r2SCAN on r2SCAN+rVV10 geometries run on vacuum-separated HfO₂ (001) slab containing 6 cation planes and constructed from the non-centrosymmetric orthorhombic structure (space group Pca2_1), polar axis [001], 1 × (O → NH) per side per 26 Å², surfaces named by the polarization before relaxation (remark: not checked against measurements; the film left that phase as it relaxed, and what it became depends on the search) finished: area-normalized excess energy ΔE/2A (average of both faces, relative to the crystal and free NH₃ and H₂O at 0 K) = 2.260 J/m², energy with respect to the bulk monoclinic (P21/c) phase and isolated NH₃ and H₂O molecules at 0 K = 677.5 meV per cation
PBEsol on r2SCAN+rVV10 geometries run on vacuum-separated ZrO₂ (111) slab containing 5 cation planes and constructed from the non-centrosymmetric orthorhombic structure (space group Pca2_1), polar along c, each face carrying 1 H₂O per 46 Å² surface cell (remark: not checked against measurements; includes the effect of the field from its faces' net charge; it may have no barrier to the lower form; only metastable) finished: slab energy in excess of the bulk crystal and free H₂O at 0 K, divided by the total area of both surfaces = 0.757 J/m², formation energy relative to monoclinic P21/c bulk and gas-phase H₂O at 0 K = 268.6 meV per cation
one-shot HSE06 on r2SCAN+rVV10 orbitals and geometries run on freestanding (0001)-oriented film of wurtzite AlN (P63mc, 5 cation layers thick), bare, faces named by its polarization as cut (remark: not checked against measurements; the film left that phase as it relaxed, and what it became depends on the search) finished: surface excess energy per unit area relative to the parent crystal, averaged over both sides = 2.623 J/m², energy relative to bulk wurtzite (P63mc) = 545.7 meV per cation
HSE06 on r2SCAN+rVV10 geometries run on a free-standing (001) film of 3 cation layers cut from polar orthorhombic (Pca21) Hf0.5Zr0.5O2, polar axis c, Hf and Zr in alternate planes, bare (remark: not checked against measurements; includes the effect of the field from its faces' net charge; it may have no barrier to the lower form; only metastable) finished: surface excess energy per unit area relative to the parent crystal, averaged over both sides = 2.155 J/m², ΔE vs. bulk monoclinic (P21/c) = 1252.9 meV per cation
LDA on r2SCAN+rVV10 geometries run on a free-standing (0001) film of 3 cation layers cut from wurtzite (P63mc) ZnO, bare, faces named by its polarization as cut (remark: not checked against measurements; the film left that phase as it relaxed, and what it became depends on the search) finished: surface excess energy per unit area relative to the parent crystal, averaged over both sides = 0.947 J/m², energy relative to bulk wurtzite (P63mc) = 356.3 meV per cation, vacuum level offset ΔE_vac (positive polar face minus negative polar face) = -0.01 eV